Crystal  Space group  System  Theory  Remark  Result
unsupported 5-cation-layer (111) slab cleaved from ferroelectric o-HfO2 (Pca21)  -  polar axis c, with 1 × (O²⁻ added on the positive face and O²⁻ taken off on the negative face) per 45 Å² cell  LDA on r2SCAN+rVV10 geometries  not checked against measurements; includes the effect of the field from its faces' net charge  slab energy in excess of the bulk crystal divided by the total area of both surfaces 1.748 J/m^2; energy above the bulk monoclinic (P21/c) polymorph 538.7 meV per cation; energy of the modified slab minus that of the bare slab, per pair of charges added to the faces 0.445 eV
NiAs-type RhBi  P63/mmc  r2SCAN structure  LAK  the lattice has imaginary phonons at 295 K in one or more functionals  ρ₀λ product along a (constant mean free path approximation) 8.50 ×10⁻¹⁶ Ω m²; resistivity–mean free path product for transport along c, constant-λ approximation 12.5 ×10⁻¹⁶ Ω m²; ρλ product (constant mean free path, from the direction-averaged conductivity) 9.52 ×10⁻¹⁶ Ω m²
amorphous form of Ga2O3  -  O atom (neighbours Ga at 1.95 Å (which has 3 O), Ga at 1.97 Å (5 O), Ga at 2.00 Å (4 O), Ga at 2.10 Å (5 O); 2.22 Å from the defect) at an O vacancy (charge 0; the missing O was bonded to 3 Ga; nearest metals Ga at 1.6 Å, Ga at 1.6 Å, Ga at 1.9 Å, Ga at 3.4 Å and Ga at 3.5 Å), 1 eV broadening, energy scale calibrated to ZnO's measured peak  LAK with a full core hole on r2SCAN geometries  not checked against measurements; a learned potential made the glass  O K-edge absorption cross section at the 1st of 4 peaks 1.01 Mb; O K-edge XANES peak height (absolute cross section, 2nd of 4 peaks) 1.05 Mb; peak absorption cross section σ_peak at the oxygen K edge (3rd peak out of 4) 0.70 Mb; photoabsorption cross-section σ at O K-edge peak 4 of 4 0.64 Mb
β-Si3N4  P63/m  P on Si's site, charge -2, spin 1/2, about C1 symmetry, nucleus: Si with 4 N at 1.73 to 1.74 Å, 5.55 Å from the atom with the most spin  DD-PBE0 on HSE06 geometries  this charge is never the stable one; the isotropic part lacks core polarization  isotropic part of the ²⁹Si hyperfine tensor -5.46 MHz; ²⁹Si anisotropic hyperfine parameter b (with A∥ = a + 2b) -0.20 MHz
gaseous Pt(CO)2(SMe2)⁻  -  doublet, anion of: dicarbonyl(dimethyl sulfide)platinum  ωB97X-D3(BJ)  -  Pt partial atomic charge (Hirshfeld) -0.16 e; Hirshfeld fragment charge of each CO ligand -0.40 e; Hirshfeld charge on the dimethyl sulfide ligand -0.04 e; net Hirshfeld spin population at the Pt site 0.21; lowest spin population on any one carbonyl ligand from Hirshfeld analysis 0.31; Hirshfeld spin pop. per CO ligand (max) 0.34
diamond cubic Si  Fd-3m  Ir on Si's site, charge 0, spin 1/2, about C3v symmetry, nucleus: Si with 4 Si at 2.35 to 2.36 Å, 5.86 Å from the atom with the most spin, mean of 3 alike  HSE06  the isotropic part lacks core polarization  smallest-magnitude principal value of the ²⁹Si hyperfine tensor -16.3 MHz; intermediate-magnitude principal value of the ²⁹Si hyperfine tensor -16.7 MHz; largest-magnitude principal value of the ²⁹Si hyperfine tensor -26.0 MHz
2H-molybdenum(IV) selenide  P63/mmc  C interstitial defect (C(i))  r2SCAN+rVV10  the spin is unsure; a lower state may be missing  number of unpaired electrons in the 0 charge state 0.0; number of unpaired electrons in the -1 charge state 1; number of unpaired electrons in the -2 charge state 0.0; local magnetic moment on the C atom in charge state -1, within its PAW sphere 0.02 μ_B
3C-carborundum  F-43m  O-on-C substitution (OC), charge +2  PBEsol (partly with r2SCAN force constants) + T-matrix  not checked against measurements; the defect's scattering is probably a little low; a weak resonance can come from the cell's size  resonant frequency of phonon–defect scattering 6.3 THz